| Compound | Space group | Case | Theory | Remark | Result |
|---|---|---|---|---|---|
| Sn2FeCuO6 | R3 | - | GGA-PBE | without LO-TO splitting | maximum zone-center phonon frequency (no LO-TO splitting) 553 cm⁻¹ |
| PtTaS2Se2 | P-3m1 | +1% biaxial strain in the (0001) plane | LDA | - | density of states N(E) averaged over approximately EF ± 0.2 eV 0.360 states/eV per atom |
| TiVC2 | P4/mmm | - | PET-MAD-S 1.6 (machine-learned potential) | - | wavenumber of the lowest-lying optical phonon at the Brillouin zone centre (negative if imaginary) 233.9 cm⁻¹ |
| CoPtF4 | Cmmm | - | PBEsol+U | doubtful: the run may have ended in a false, metastable or unconverged electronic or spin state | largest local spin magnetic moment μ_spin 2.689 Bohr magnetons |